First-principles data

## Mo3S3Se2Te (Cm), biaxial ε_∥ = +1.5%, (001) plane
r²SCAN+D3(BJ) results
remark: without LO-TO splitting
highest phonon wavenumber at q = 0 (without LO–TO splitting): 420 cm⁻¹

## LaYTl2S4 (P2/m), +1.6% biaxial strain in the (001) plane
r²SCAN results
a-axis length: 7.308 Å
cell parameter along the b axis: 4.213 Å
c: 7.755 Å
mass per unit volume: 5.601 g/cc
mean nearest-neighbour distance: 2.925 Å
shortest S–X distance (X in the first shell): 2.779 Å